1. tungsten hemiboride in I4/mcm, (101) surface, 7.2 Å film: r²SCAN workfunction 4.3 eV
2. ScTiIr in P-62m, (10-10) surface, 3.8 Å film: HSE06 workfunction 3.0 eV
3. SrCaPtAu in F-43m, (110) surface, 7.6 Å film: HSE06 workfunction 2.8 eV
4. TiPt7 in I4/mmm, (100) surface, 5.8 Å film: r²SCAN workfunction 5.4 eV
5. CrRh5 in P-62m, (10-10) surface, 16.0 Å film: vdW-DF3-opt2 workfunction 4.9 eV
6. Ag2GaAl6 in C2/m, (100) surface, 12.7 Å film: HSE06 workfunction 4.0 eV
7. Ir3RhAl4 in I4/mmm, (100) surface, 6.3 Å film: r²SCAN workfunction 5.0 eV
8. SbVS4 in C2/m, two-dimensional structure, 2 layers: r²SCAN+rVV10 workfunction 6.2 eV
9. Fe7Ni2, film with its surfaces parallel to the (0001) planes, about 7 Å thick ({111} on the underlying cubic axes), with Mn for the outermost Fe: HSE06 workfunction 3.4 eV
10. L12 Pu3Ga, (111) surface, 10.3 Å film: PBEsol (remark: not the ground state) workfunction 3.2 eV
11. niobium disulphide in P-6m2, two-dimensional structure, 2 layers: v2-sregTM workfunction 6.2 eV
12. Mo5Ag in P2/m, (100) surface, 8.0 Å film: HISS workfunction 4.0 eV
13. Pd5Zn in P-62m, (10-10) surface, 12.3 Å film: r²SCAN+D3(BJ) workfunction 4.6 eV
14. Hf2Se3 in C2/c, (010) surface, 16.7 Å film: r²SCAN workfunction 4.0 eV
15. RbO3 in P21/c, (010) surface, 8.5 Å film: PBEsol workfunction 4.0 eV
16. CoV in Pm-3m, (110) surface, 6.1 Å film: N12 workfunction 4.3 eV
17. ordered InP0.8Sb0.2, film with its surfaces parallel to the (010) planes, about 11 Å thick ({110} on the underlying cubic axes), with N for the outermost P: r²SCAN workfunction 4.4 eV
18. MgZr, film with its surfaces parallel to the (001) planes, about 10 Å thick ({100} on the underlying cubic axes), with Zn for the outermost Mg: PBEsol workfunction 3.9 eV
19. Sc3In2Se6, film with its surfaces parallel to the (010) planes, about 12 Å thick (on the ordered crystal's own axes), with Bi for the outermost In: vdW-DF3-opt2 workfunction 4.5 eV
20. Ti3Ir2NiIn2Al, film with its surfaces parallel to the (010) planes, about 13 Å thick (on the ordered crystal's own axes), with Ga for the outermost In: GAM workfunction 4.1 eV
21. TiSiGe in P2/c, (001) surface, 8.4 Å film: r²SCAN workfunction 4.4 eV
22. Ta4MoVC6 in C2/m, (100) surface, 9.3 Å film: LDA workfunction 4.1 eV
23. IrCu3Al6 in P3m1, (11-20) surface, 4.1 Å film: HSE06 workfunction 4.7 eV
24. OsO2Cl2 in I4/mmm, sheet, 3 layers: rVV10 (remark: doubtful: the cells may be in different spin or electronic states, so their differences needn't come from the stated change) workfunction 7.2 eV
25. Rb2Co2NiS4 in Fmmm, (110) surface, 7.3 Å film: r²SCAN+rVV10 workfunction 3.8 eV
26. Ta2W2MoS10, neutral V_Ta (site 1 of 2) in a sheet, 30-atom cell: r²SCAN workfunction 5.9 eV
27. Ca3Mg4Sc in P4/mmm, (110) surface, 8.0 Å film: r²SCAN+D3(BJ) workfunction 3.3 eV
28. NbMoSe4, sheet: r²SCAN+D3(BJ)-ATM workfunction 5.6 eV
29. CoNi2InSb in P-6m2, (11-20) surface, 4.1 Å film: PBEsol workfunction 4.4 eV
30. Zr2GaN in R3m, (11-20) surface, 9.7 Å film: r²SCAN workfunction 3.0 eV
31. Ta4Co5 in I4/mmm, (100) surface, 16.0 Å film: MVS workfunction 3.8 eV
32. CaZn3Al in I4mm, (100) surface, 6.2 Å film: PBEsol workfunction 3.8 eV